{"formula": "near-interface oxygen vacancy in the Al2O3/As-terminated In0.5Ga0.5As(001) stack", "case": "3.6 Å into the amorphous Al2O3 from interface 2, the lower As-terminated (001) face of In0.5Ga0.5As against Al2O3, at a site bonded to 3 Al", "xc": "r2SCAN", "remark": "one site in one model; one charge is only metastable; includes a wider rearrangement of the stack; a lower structure may be missing; the same calculation in HSE06 missed its lab check", "transition level above valence band of In0.5Ga0.5As (+2/+1) [eV]": 1.40}